[PBEsol ΔSCF on r2SCAN+rVV10 geometries] (0001)-oriented wurtzite-phase ZnO, surface-hydroxylated to 5.6 bridging OH groups/nm², surface Zn atom (bonded to 4 O, and to F of the adsorbate; 1.2 Å below the adsorbate-free surface's top heavy atom) beside intact adsorbed BF3, adsorbed at an areal density of 0.92/nm² (remark: its lab check passed, but had no case like this; the slab has an unscreened polarization field; the slab's own field lowers the top's lines by roughly 0.2 eV against the substrate's; its calibration, in a metal, may not carry over; a bond of the surface opens): Zn 2p3/2 binding energy (referenced to the vacuum level of the adsorbate-free surface, calibrated to one measured line) = 1024.48 eV